DFT results

clean (0001) face of Al₂O₃ in the alpha phase, F atom (bonded to C, and to Al of the surface) of intact adsorbed hexafluorobutadiene, adsorbed at a surface density of 0.73 × 10¹⁴ per cm²
functional: PBEsol ΔSCF on r²SCAN+rVV10 geometries
remark: its lab check passed, but had no case like this
F 1s XPS binding energy referred to the vacuum level of the surface before adsorption and calibrated to a single measured peak: 693.28 eV